Task: estimate the DFT-r2SCAN result for Ta2NbN3 in P3, trigonal.
Answer: calculated energy gap 0.0 eV